Simulation summary

We ran r2SCAN+rVV10 on spinel Al<sub>2</sub>MgSe<sub>4</sub> and found that its static dielectric constant is 11.